Within DFT-PBE, a 2D sheet of indium(II) sulfide (uniaxial strain of +1.6% in the sheet plane, transverse to the shortest primitive vector, no Poisson relaxation) is found to have an average nearest-neighbour interatomic distance of 2.552 angstrom, a z_max − z_min of the atomic positions of 5.146 angstrom, a minimum first-shell distance around S of 2.552 angstrom and a maximum distance from S to its first-shell neighbors of 2.560 angstrom.
Within DFT-r2SCAN, spinel copper cobalt sulfide is found to have a D(E) averaged from about 0.4 eV below to about 0.4 eV above EF of 0.427 states/eV per atom.
HfTaC2 (R-3m, #166) (-0.5% (0001) biaxial strain) was studied in MACE-MPA-0 (machine-learned potential), where its volume equals 11.7 Å^3/atom.
kalsilite (KAlSiO4) (P63) (-1% biaxial strain in the (11-20) plane) was studied in HSE06@PBE, where its computed direct gap Eg,dir equals 6.435 eV.